Calculated properties

Compound, Symmetry, System, Theory, Remark, Result
amorphous ternary oxide containing indium and zinc in a mole ratio of 1 to 3, -, "O atom (neighbours Zn at 1.88 Å (which has 3 O), Zn at 1.95 Å (4 O), In at 2.10 Å (5 O)), melt-quench model no. 6, without defects, 1 eV smearing, energy calibration from the experimental ZnO peak position", r²SCAN with a full core hole, such values missed their lab check; a learned potential made the glass, onset of the O K-edge absorption (where the cross-section reaches 0.25 Mb) 531.36 eV; centroid of the O K-edge absorption (over 528 to 548 eV) 538.41 eV; peak energy of the O K-edge absorption (1st of 4 peaks) 533.6 eV; peak energy of the O K-edge absorption (2nd of 4 peaks) 534.9 eV; peak energy of the O K-edge absorption (3rd of 4 peaks) 537.1 eV; peak energy of the O K-edge absorption (4th of 4 peaks) 542.1 eV
OH-terminated amorphous InGaZnO₄ (6.9 OH nm⁻²), -, "band of the symmetric C-H stretch of CH2 bonded to C and N (2 modes per cell) at the reacting site before the step O-SiH2(NEt2)* + H2O → O-SiH2(OH)* + HNEt2 (earlier: SiH2(NEt2)2 binds at O-H and loses NEt2 as HNEt2), computational cell 1.2 nm² in area", r²SCAN+rVV10, "not checked against measurements; one small patch, and a learned potential made the glass", "infrared intensity (per cell, field normal to the surface) 28 km/mol"
F_1 on W(211), -, -, RPBE, the same calculation in r2SCAN+rVV10 missed its lab check on barriers, hopping diffusion barrier in the easiest direction 0.212 eV; hopping diffusion barrier in the second easiest direction 1.483 eV
gaseous SeMe(vinyl), -, name: methyl(vinyl)selenium, G0W0@ωB97X-D3(BJ)//ωB97X-D3(BJ), -, "binding energy of occupied level 1 (counted from the highest, with levels of like energy grouped) 8.2 eV; binding energy of occupied level 2 (counted from the highest, with levels of like energy grouped) 11.2 eV; binding energy of occupied level 3 (counted from the highest, with levels of like energy grouped) 12.2 eV; binding energy of occupied level 4 (counted from the highest, with levels of like energy grouped) 14.3 eV; binding energy of occupied level 5 (counted from the highest, with levels of like energy grouped) 15.0 eV; binding energy of occupied level 6 (counted from the highest, with levels of like energy grouped) 15.1 eV"
"second intermediate in the aqueous cleavage of the Ge-Si bond of Ge(OH)2-Si on an edge of a ten-atom cage cut from silicon and capped with H, as on a (100) face, with Si elsewhere (a cluster model of SiGe) by F⁻", -, "3 further explicit waters, etchant at 1 mol/L, associative path; at this point: with the bond broken and a new group on the center", ωB97M-V/SMD//B3LYP-D4, -, intrinsic atomic orbital charge on the central Ge 1.37 e; intrinsic atomic orbital charge on the leaving Si -0.42 e; Ge-F Wiberg bond order (new bond) 0.60
the product complex of the gas-phase protolysis Ti(N(CH3)2)4 + HI → Ti(N(CH3)2)3I + HN(CH3)2, -, singlet, r²SCAN-D4//ωB97X-D3(BJ), not checked against measurements, enthalpy at 298 K relative to the separated reactants -130.9 kJ/mol
"fluorinated monoclinic HfO2(-111), with 18.3 F per nm²", -, "surface Hf atom (bonded to 3 O and 4 F, and to F of the adsorbate; 2.2 Å below the adsorbate-free surface's top heavy atom) beside intact adsorbed hexafluorobutadiene, coverage 0.76 per nm²", r²SCAN+rVV10, "the surface is metastable, as it has a lower form", shortest bond length Hf-O 1.96 Å; longest bond length Hf-O 2.25 Å; shortest bond length Hf-F 2.03 Å; longest bond length Hf-F 2.36 Å; bond length Hf-F (to the adsorbate) 2.71 Å
Ti-site Al at the Σ5 (310)[001] symmetric tilt grain boundary of cubic rock-salt TiN, -, "substitutional at the most open Ti site, one solute per 0.57 nm²", r2SCAN meta-GGA, not checked against measurements, segregation energy from a substitutional site in bulk TiN (negative if bound) 0.47 eV
AlSe monolayer with the GaSe structure on polar monolayer Ga₂Se₃ with the α-In₂Se₃ structure, -, "1×1/1×1 supercell, strain on the polar layer, polarization pointing toward GaSe-type AlSe, which sits on the polar layer's fourfold-coordinated side", rev-vdW-DF2 with spin-orbit coupling, not checked against measurements, valence band maximum relative to the vacuum above (at 0.28 of the way from Γ to M) -4.898 eV; share of the valence band maximum on layer 1 from the bottom 100 %; share of the valence band maximum on layer 2 from the bottom 0.00 %; conduction band minimum relative to the vacuum above (at M) -4.127 eV; share of the conduction band minimum on layer 1 from the bottom 42 %; share of the conduction band minimum on layer 2 from the bottom 58 %
amorphous In-Ga-Zn-O (In:Ga:Zn = 1:2:1), -, "Zn atom (bonded to 3 O and 1 H; to 4 O without the defect; 1.91 Å from the defect) at an O vacancy holding one H (charge -1; as H on metal; the missing O was bonded to 1 In, 1 Ga and 1 Zn; nearest metals In at 1.6 Å, Zn at 1.9 Å, Ga at 2.1 Å, Ga at 3.1 Å and Ga at 3.3 Å)", r2SCAN meta-GGA, "not checked against measurements; a learned potential made the glass; it may ionize in a larger cell; metals trap two of the electrons, and in HSE06 such forms are almost never as stable as charge +1; includes a lasting rearrangement of the glass; without the cell's charged background, about 0.2 eV higher per unit of positive charge; with the core hole its sign may differ", initial-state Zn 1s binding-energy shift (relative to its element's mean in the defect-free film) 0.52 eV; initial-state Zn 1s binding-energy shift (relative to the same atom without the defect) 0.97 eV
amorphous ternary oxide containing indium and gallium in a mole ratio of 1 to 2, -, "O atom (bonded to 1 In and 2 Ga; 2.79 Å from the defect) at an O vacancy (charge +2; the missing O was bonded to 1 In and 2 Ga; nearest metals Ga at 1.8 Å, In at 2.1 Å, Ga at 2.6 Å, Ga at 3.2 Å and In at 3.3 Å)", r2SCAN meta-GGA, "not checked against measurements; a learned potential made the glass; includes a lasting rearrangement of the glass; without the cell's charged background, about 0.2 eV higher per unit of positive charge; with the core hole its sign may differ", initial-state O 1s binding-energy shift (relative to its element's mean in the defect-free film) 0.94 eV; initial-state O 1s binding-energy shift (relative to the same atom without the defect) 0.39 eV
amorphous In-Ga-Zn-O (In:Ga:Zn = 10:1:1), -, "O atom (bonded to 2 In and 1 Ga; 3.47 Å from the defect) at an O vacancy holding one H (charge -1; as H on metal; the missing O was bonded to 3 In and 1 Ga; nearest metals In at 1.8 Å, Ga at 1.9 Å, In at 2.4 Å, In at 2.8 Å and In at 3.4 Å)", r2SCAN meta-GGA, "such values missed their lab check; a learned potential made the glass; it may ionize in a larger cell; metals trap two of the electrons, and in HSE06 such forms are almost never as stable as charge +1", quadrupole coupling C_Q of ¹⁷O 3.90 MHz; field-gradient asymmetry η 0.51
amorphous In-Ga-Zn-O (In:Ga:Zn = 3:2:1), -, "O atom (bonded to 1 In and 2 Ga; 2.81 Å from the defect) at an O vacancy with one H 2.8 Å away (charge -1; as H on metal; the missing O was bonded to 4 In; the metals nearest to the vacant site are In at 1.7 Å, In at 2.0 Å, In at 2.2 Å, In at 2.4 Å and Ga at 3.4 Å)", r2SCAN meta-GGA, "not checked against measurements; a learned potential made the glass; it may ionize in a larger cell; metals trap two of the electrons, and in HSE06 such forms are almost never as stable as charge +1; without the cell's charged background, about 0.2 eV higher per unit of positive charge; with the core hole its sign may differ", initial-state O 1s binding-energy shift (relative to its element's mean in the defect-free film) -0.24 eV; initial-state O 1s binding-energy shift (relative to the same atom without the defect) -0.06 eV
GaAl₃P₄, P4̄3m, "iridium incorporated on the gallium sublattice, ordered alloy", r2SCAN meta-GGA, -, Bader charge of the Ir atom (defect charge +2) -0.13 e; Bader charge of the Ir atom (defect charge +1) -0.12 e; Bader charge of the Ir atom (defect charge -1) -0.17 e
Cu, Fm3̄m, "substitutional Co-Cl pair (both on Cu sites), supercell size: 108 sites", r2SCAN meta-GGA, this method missed its lab check on indium's pairs in Cu and Ag; a lower filling of the d orbitals may be missing, "binding energy (of the most stable configuration found, positive if they attract) 0.023 eV"
amorphous ternary oxide containing gallium and zinc in a mole ratio of 2 to 1, -, "Zn atom (bonded to 4 O at 1.93 to 1.98 Å), defect-free, melt-quenched sample 6", r2SCAN meta-GGA, such values missed their lab check; a learned potential made the glass, quadrupole coupling C_Q of ⁶⁷Zn -15.9 MHz; field-gradient asymmetry η 0.51
wurtzite AlN, P63mc, "Ge on Al's site next to Hf on Al's site, charge +1, spin 1/2, about C1 symmetry, nucleus: Hf with 4 N at 2.02 to 2.08 Å, part of the defect, 2.89 Å from the atom with the most spin", r²SCAN on HSE06 geometries, this charge is never the stable one, net spin on the atom (in its Voronoi cell) 0.183 electrons
hydroxylated beta-Ga₂O₃ (010) surface with 5.8 terminal and 5.8 bridging OH groups per square nanometre, -, "reaction OH* + EtOH → OEt* + H2O (surface group's replacement), slab model with a 1.37 nm² lateral cell", r²SCAN+rVV10, not checked against measurements; the barrier may be largely the molecule's release from another site, "activation barrier (from the adsorbed state) 0.74 eV; transition-state energy (relative to the separated reactants) -0.37 eV; reverse barrier (from the adsorbed products) 0.34 eV; overall barrier (largest rise from any state to a later one, desorption included) 1.03 eV"
alpha-Al₂O₃, R3̄c, "mercury incorporated on the aluminum sublattice, total magnetization (μB): 1 for q = -2, 0 for q = -3", DD-r²SCAN, such values missed their lab check, emission width at 0 K (hole capture at charge -3) 0.69 eV
"Si(100)-(2×1), with one Cl on each dimer atom", -, "F atom (in F5Ta; bonded to Ta, and to Si of the surface) of reacted TaF5 (turned into ClF5Ta (with Cl from the slab, on Si)), coverage 0.85 per nm²", PBEsol ΔSCF on r²SCAN+rVV10 geometries, not checked against measurements; other products may be lower, "core-level F 1s binding-energy shift (relative to F bonded to Ta in gaseous TaF5, a mean over 5 such atoms) -1.08 eV"
second transition state in the aqueous cleavage of the Si-N bond of Si(SiH3)(NH2)2-NHSiH3 (a cluster model of silicon-rich nitride) by HF with H3O⁺, -, "3 further explicit waters, etchant at 1 mol/L, its parts already together, associative path; at this point: 2 H transfers", ωB97M-V/SMD//B3LYP-D4, -, Si-N Wiberg bond order (bond to the leaving group) 0.84; intrinsic atomic orbital charge on the central Si 1.35 e; intrinsic atomic orbital charge on the leaving N -1.16 e
intermediate in the gas-phase exchange of ligands between Co(CH₂CHCH₂)(CO)₃ and Al(CH₃)₃ to give Co(CH₃)(CO)₃ and Al(CH₂CHCH₂)(CH₃)₂, -, "on the singlet surface, new bonds made with the old ones still present", ωB97M-V//ωB97X-D3(BJ), not checked against measurements, enthalpy at 298 K relative to the separated reactants 46.4 kJ/mol
Pca2₁ Hf₀.₅Zr₀.₅O₂ with 12.5% Ta on cation sites and 6.25% N on anion sites, -, "fully relaxed, one Hf₁₄Zr₁₄Ta₄O₆₀N₄ special quasirandom structure (SQS), single-domain, x_1 along the long axis and x_3 along P, with P referenced to fluorite", r²SCAN+rVV10, not checked against measurements, piezoelectric constant e33 -1.31 C/m²; piezoelectric constant e31 -1.89 C/m²; piezoelectric constant e32 -1.69 C/m²; piezoelectric constant e15 -0.34 C/m²; piezoelectric constant e24 0.73 C/m²
reaction Ni(CH2CHCH2)(Cp)* + H* → Ni(CH2CHCH2)* + CpH* on Al-terminated NiAl(100), -, -, optB88-vdW//rev-vdW-DF2, this method puts whole depositions too far uphill, reaction energy (each species adsorbed separately) -1.12 eV
Pd_Ta defect 4.2 Å beneath the Si-terminated (101̄2) surface of TaSi₂, -, -, RPBE on rescaled rev-vdW-DF2 geometries, the same calculation in rev-vdW-DF2 missed its lab check on pure metals, "substitution energy (Pd taken from solid Pd, Ta returned to solid Ta) 1.81 eV"
beta-Si₃N₄, P6₃/m, "niobium incorporated on the silicon sublattice, charge 0, spin 1/2, about Cs symmetry, nucleus: Si with 4 N at 1.69 to 1.74 Å, 3.03 Å from the atom with the most spin, mean of 2 alike", HSE06 hybrid DFT, the isotropic part lacks core polarization, isotropic ²⁹Si hyperfine coupling a -33.9 MHz; axial ²⁹Si hyperfine coupling b (A∥ = a + 2b) -2.27 MHz
GaN, -, "aluminum-vacancy pair (Al_Ga–V_Ga), total magnetization (μB): 1 for q = -2, 0 for q = -3", r2SCAN meta-GGA, "such barriers missed their lab check, and real ones can be far lower", classical capture barrier from the configuration-coordinate curves (electron capture at charge -2) 0.01 eV; Marcus capture barrier (electron capture at charge -2) 0.03 eV; Marcus capture barrier (hole capture at charge -3) 1.03 eV
Si₂H₆* → SiH₃SiH₂* + H* on Ni/Si-terminated NiSi(111) with 2.6 preadsorbed PF₃ per nm², -, slab area 1.16 × 10⁻¹⁴ cm² per cell, harmonic transition-state theory on RPBE//rev-vdW-DF2, "the layer rearranges into a higher form than its reference, and a lower one may exist; the reactant is unbound in this method, so this means little", log10 of the forward rate constant in s⁻¹ (200 °C) 3.7; log10 of the forward rate constant in s⁻¹ (300 °C) 5.2; log10 of the forward rate constant in s⁻¹ (400 °C) 6.2
sp²-bonded amorphous BN, -, "reaction B-N + HCl → B-Cl + H-N of one molecule with one B-N bond, one scissile bond of 1.44 Å selected for a low-lying transition state, with 3 N around the target B and 3 B around the leaving N, whose other bonds are at 106° and 112° to it", r²SCAN+rVV10, this method missed its lab check on reaction energies; the glass is a bond-switching model, "free energy of reaction (each gas at 1 bar, 25 °C) -0.73 eV; free energy of reaction (each gas at 1 bar, 400 °C) -0.16 eV; free energy of reaction (each gas at 1 bar, 900 °C) 0.58 eV"
Si₃N₄/GaN stack with interfaces on the polar GaN faces, -, Si atom (bonded to 4 N at 1.69 to 1.81 Å; 1.7 Å from the defect's centre; 3.0 Å into the amorphous Si3N4 from the interface at the N face (000-1) of GaN) at an N vacancy (charge +3; 4.0 Å into the amorphous Si3N4 from the interface at the N face (000-1) of GaN) in a stack, HSE06 ΔSCF, atoms' shifts narrowly missed their lab check; one small model of the interface; the frozen core made Si's shifts 12% too large in test molecules, core-level Si 2p binding-energy shift (relative to the mean line inside the amorphous Si3N4 without the defect) 1.12 eV
"amorphous Si₄₀C₄₄H₆₀ (SiC:H, [H] = 42 at.%)", -, "reaction Si-C + HBr → Si-Br + H-C of one molecule with one Si-C bond, at one 1.88 Å bond picked as typical, with the attacked Si bonded to 3 C and 1 Si, and the leaving C to 2 H and 2 Si at angles of 101°, 113° and 116° to the bond", rev-vdW-DF2 on r²SCAN+rVV10 geometries, the same calculation in r2SCAN+rVV10 missed its lab check on reaction energies; the glass is a bond-switching model, "reaction energy (from the free gas and the empty glass, negative if favourable) 0.31 eV"
cyclo[C(O)CH₂CH₂CCHCH₂CH₂CH]* → cyclo[C(O)CCH₂CH₂CHCCH₂CH₂]* + H* on Pt(111), -, -, RPBE//rev-vdW-DF2, -, activation barrier from the adsorbed reactant 0.70 eV